First-principles data

Sn4S3Se4Te (space group No. 6), Va(S) (q = 0) (site 1 of 3), 24-atom cell, from the pure elements
functional: PET-OMAD-S+D3(BJ) (machine-learned potential)
formation enthalpy: 1.56 eV